Formula; Space group; Theory; Remark; Top optical phonon [cm-1]
MoN4WZn2; P-6m2; r2SCAN; without LO-TO splitting; 741